DFT results

compound	space group	case	method	calculated widest gap near the Fermi level [eV]	calculated gap between filled and empty levels [eV]	lab value
SnS2	R-3m	Ge substituting for Sn (site 1 of 2), 1 in 12	DD-r2SCANH	2.248	2.248	undoped SnS2 (2H): band gap 2.18 eV